r2SCAN+rVV10 run on Bi3InS6 (space group #36) finished: Bi-projected mean phonon frequency = 67 cm^-1, In-projected mean phonon frequency = 123 cm^-1, S-projected mean phonon frequency = 208 cm^-1
DFT (r2SCAN) run on Cr2As (space group #129) finished: Cr-projected mean phonon frequency = 171 cm^-1, As-projected mean phonon frequency = 167 cm^-1
r2SCAN+U run on CoGa(BO3)2 (space group #148) finished: Co-projected mean phonon frequency = 343 cm^-1, Ga-projected mean phonon frequency = 228 cm^-1, B-projected mean phonon frequency = 903 cm^-1, O-projected mean phonon frequency = 575 cm^-1
DFT (r2SCAN) run on ZnGaAlF6 (space group P312) finished: Zn-projected mean phonon frequency = 187 cm^-1, Ga-projected mean phonon frequency = 65 cm^-1, Al-projected mean phonon frequency = 449 cm^-1, F-projected mean phonon frequency = 304 cm^-1
DFT (r2SCAN) run on D024 TiPd3 finished: Ti-projected mean phonon frequency = 178 cm^-1, Pd-projected mean phonon frequency = 149 cm^-1
DFT (r2SCAN) run on RbOH·H2O (space group #36) finished: Rb-projected mean phonon frequency = 76 cm^-1, O-projected mean phonon frequency = 322 cm^-1, H-projected mean phonon frequency = 1645 cm^-1
DFT (r2SCAN) run on PrCd (space group #221) finished: Pr-projected mean phonon frequency = 84 cm^-1, Cd-projected mean phonon frequency = 75 cm^-1
DFT (r2SCAN) run on Mo2C (space group #58) finished: Mo-projected mean phonon frequency = 193 cm^-1, C-projected mean phonon frequency = 602 cm^-1
DFT (r2SCAN) run on SrZnOS (space group #36) finished: Sr-projected mean phonon frequency = 129 cm^-1, Zn-projected mean phonon frequency = 164 cm^-1, O-projected mean phonon frequency = 401 cm^-1, S-projected mean phonon frequency = 224 cm^-1
DFT (r2SCAN) run on rh-In2O3 finished: In-projected mean phonon frequency = 174 cm^-1, O-projected mean phonon frequency = 426 cm^-1
r2SCAN+rVV10 run on Ba2OSe (space group Pnma) finished: Ba-projected mean phonon frequency = 92 cm^-1, O-projected mean phonon frequency = 264 cm^-1, Se-projected mean phonon frequency = 111 cm^-1
DFT (r2SCAN) run on BaAlF5 (space group #19) finished: Ba-projected mean phonon frequency = 101 cm^-1, Al-projected mean phonon frequency = 461 cm^-1, F-projected mean phonon frequency = 312 cm^-1